| formula | case | method | shortest bond from adsorbate Hf to surface Rh [Å] |
|---|---|---|---|
| adsorbed HfCl<sub>4</sub> on bare Rh(111) | non-dissociative adsorption, θ = 1.01 nm⁻² | rev-vdW-DF2 | 2.50 |